Computed values

transition-state theory on rev-vdW-DF2//r2SCAN+rVV10 gives H2 adsorbed on methylated amorphous SiO2 (a model of SiOCH), with 2.8 Si-CH3 and 1.4 OH per nm², carrying the product of Ru(chd)(CO)3 → Ru(chd)(CO)2* + CO (1.45 nm² cell, gas at 10 Pa) (remark: not checked against measurements; one patch of a glass that a learned potential made; the slab may have a lower form) a base-10 logarithm of the equilibrium fractional coverage of the intact adsorbate at 250 °C, without reactions of -7.0.

transition-state theory on rev-vdW-DF2//r2SCAN+rVV10 predicts that MoCl5 adsorbed on a full inhibitor layer of acetic acid (bound by AcOH + OH* → C2H3O2* + H2O; 6.7 per nm²) on a-HfO<sub>2</sub> slab with 6.7 surface OH per nm² (1.19 nm² surface unit cell, gas-phase pressure of 10 Pa) (remark: not checked against measurements; one patch of a glass that a learned potential made; with estimated vibrations) has a base-10 logarithm of the equilibrium fractional coverage of the intact adsorbate at 400 °C, without reactions of -6.6.

transition-state theory on HSE06-D3(BJ)//r2SCAN+rVV10 gives MoCl5 adsorbed on a full inhibitor layer of bis(dimethylamino)dimethylsilane (bound by SiMe2(NMe2)2 + 2 H* → SiC4H13N* + C2H7N; 2.0 per nm²) on amorphous WO3 with 4.1 OH per nm² (a model of tungsten's native oxide) (1.46 nm² cell, gas at 10 Pa) (remark: not checked against measurements; one patch of a glass that a learned potential made; other bonds change too; with estimated vibrations) a base-10 logarithm of the equilibrium fractional coverage of the intact adsorbate at 400 °C, without reactions of -7.4.

transition-state theory on r2SCAN+rVV10 predicts that HfCl4 adsorbed on a full inhibitor layer of butylamine (bound by BuNH2 → C4H10N* + ½ H2; 6.1 per nm²), less one molecule per cell, on pristine Cu(111) (1.48 nm² surface unit cell, gas-phase pressure of 10 Pa) (remark: not checked against measurements; the adsorbed precursor has a lower state, perhaps behind a barrier; with estimated vibrations) has a base-10 logarithm of the equilibrium fractional coverage of the intact adsorbate at 250 °C, without reactions of -9.0.

transition-state theory on rev-vdW-DF2//r2SCAN+rVV10 predicts that trimethylaluminium adsorbed on a full inhibitor layer of butanethiol (bound by BuSH → C4H9S* + ½ H2; 5.7 per nm²), less one molecule per cell, on pristine Ru(0001) (1.57 nm² surface unit cell, gas-phase pressure of 10 Pa) (remark: not checked against measurements; with estimated vibrations) has a base-10 logarithm of the equilibrium fractional coverage of the intact adsorbate at 250 °C, without reactions of -9.0.

transition-state theory on ωB97M-V//r2SCAN+rVV10 predicts that MoO2Cl2 adsorbed on a full inhibitor layer of HCOOH (bound by HCOOH + OH* → CHO2* + H2O; 4.5 per nm²) on a-Al<sub>2</sub>O<sub>3</sub> slab with 7.2 surface OH per nm² (1.11 nm² surface unit cell, gas-phase pressure of 10 Pa) (remark: not checked against measurements; one patch of a glass that a learned potential made; the slab has a lower form; with estimated vibrations) has a base-10 logarithm of the equilibrium fractional coverage of the intact adsorbate at 400 °C, without reactions of -5.7.

transition-state theory on optB88-vdW//r2SCAN+rVV10 predicts that tricarbonyl(1,3-cyclohexadiene)ruthenium adsorbed on a full inhibitor layer of acetylacetone (enol) (bound by Hacac + NH2* → C5H7O2* + NH3; 3.4 per nm²), less one molecule per cell, on amorphous Si<sub>3</sub>N<sub>4</sub> film surface with NH<sub>2</sub> and NH site densities of 4.3 and 4.3 nm⁻², respectively (1.16 nm² surface unit cell, gas-phase pressure of 10 Pa) (remark: not checked against measurements; one patch of a glass that a learned potential made; the slab has a lower form; with estimated vibrations) has a base-10 logarithm of the equilibrium fractional coverage of the intact adsorbate at 250 °C, without reactions of -5.5.

transition-state theory on r2SCAN+rVV10 gives tetrakis(ethylmethylamido)hafnium adsorbed on a full inhibitor layer of acetylacetone (enol) (bound by Hacac → C5H7O2* + ½ H2; 2.7 per nm²), less one molecule per cell, on bare W(110) (1.48 nm² cell, gas at 10 Pa) (remark: not checked against measurements; with estimated vibrations) a base-10 logarithm of the equilibrium fractional coverage of the intact adsorbate at 250 °C, without reactions of -7.1.

transition-state theory on r2SCAN+rVV10 predicts that (2,4-dimethylpentadienyl)(ethylcyclopentadienyl)ruthenium adsorbed on a full inhibitor layer of 3-hexyne (bound by hexyne → C6H9* + ½ H2; 2.8 per nm²), less one molecule per cell, on pristine (100) surface of TiN (1.78 nm² surface unit cell, gas-phase pressure of 10 Pa) (remark: not checked against measurements; its electronic state is in doubt; with estimated vibrations) has a base-10 logarithm of the equilibrium fractional coverage of the intact adsorbate at 250 °C, without reactions of -6.2.

transition-state theory on r2SCAN+rVV10 gives bis(ethylcyclopentadienyl)ruthenium adsorbed on a full inhibitor layer of butanethiol (bound by BuSH → C4H9S* + ½ H2; 5.9 per nm²), less one molecule per cell, on pristine Mo(110) (1.54 nm² surface unit cell, gas-phase pressure of 10 Pa) (remark: not checked against measurements; with estimated vibrations) a base-10 logarithm of the equilibrium fractional coverage of the intact adsorbate at 250 °C, without reactions of -8.6.

transition-state theory on r2SCAN+rVV10 predicts that tetrakis(dimethylamido)molybdenum adsorbed on AlN(0001) surface terminated by NH<sub>2</sub> on three quarters of the top Al and by NH<sub>3</sub> on the remaining quarter (1.00 nm² surface unit cell, gas-phase pressure of 10 Pa) (remark: not checked against measurements; the polar slab has an unscreened field) has a base-10 logarithm of the equilibrium fractional coverage of the intact adsorbate at 250 °C, without reactions of -7.8.

transition-state theory on ωB97M-V//r2SCAN+rVV10 predicts that tricarbonyl(trimethylenemethane)ruthenium adsorbed on a-TiO<sub>2</sub> slab with 4.1 surface OH per nm² (1.46 nm² surface unit cell, gas-phase pressure of 10 Pa) (remark: not checked against measurements; one patch of a glass that a learned potential made) has a base-10 logarithm of the equilibrium fractional coverage of the intact adsorbate at 250 °C, without reactions of -5.7.